{"formula": "dissociation of adsorbed HCOOH into adsorbed COOH and H on F-precovered Mo(110) (10.7 F atoms per nm²)", "case": "1.12 nm² cell", "xc": "RPBE//rev-vdW-DF2", "remark": "the layer has a lower arrangement that the search missed; the barrier may be too high, as the path starts above the reactants' lowest state; the layer rearranges into a higher form than its reference, and a lower one may exist", "transition-state energy relative to that on the clean surface, both referenced to the gas phase [eV]": 0.43}
{"formula": "reaction Ru(tmm)(CO)3* → Ru(tmm)(CO)2* + CO* on Ru(0001) precovered with 7.5 NH per nm²", "case": "1.59 nm² cell, tmm: trimethylenemethane", "xc": "rev-vdW-DF2", "remark": "this method missed its lab check on clean surfaces' barriers; the barrier may be too high, as the path starts above the reactants' lowest state; an earlier saddle may be higher; the clean surface's value is doubtful", "transition-state energy relative to that on the clean surface, both referenced to the gas phase [eV]": 1.10}
{"formula": "reaction Rh(acac)(cod)* → Rh(cyclo[CH2CH2CHCHCH2CHCHCH])(acac)* + H* on Rh(111) precovered with 5.7 NH per nm²", "case": "1.57 nm² cell, acac: acetylacetonate, cod: 1,5-cyclooctadiene", "xc": "r2SCAN+rVV10//rev-vdW-DF2", "remark": "the same calculation in rev-vdW-DF2 missed its lab check on clean surfaces' barriers; the slab's lower magnetic state isn't used; it binds differently on the clean surface", "transition-state energy relative to that on the clean surface, both referenced to the gas phase [eV]": 2.21}